Simulation summary

According to r2SCAN, ZrMn3Rh4Ga2 [R-3m] has an E_form of -0.65 eV/atom. At the r2SCAN level, Ba3YInSb4 [C2/m] shows an E_form of -1.11 eV/atom.